Within PBE0-D3(BJ), the gas-phase reaction Ru(C6H6)(C4H6) → Ru(C6H6) + butadiene (C4H6: butadiene) is found to have a shortest Ru-C distance to the leaving ligand in the reactant of 2.122 Å, a longest Ru-C distance to the leaving ligand in the reactant of 2.150 Å, a total Wiberg-Mayer bond order to the leaving ligand of 2.01, a Bader charge on the leaving ligand in the reactant of -0.44 e and an electronic dissociation energy to unrelaxed fragments of 543 kJ/mol.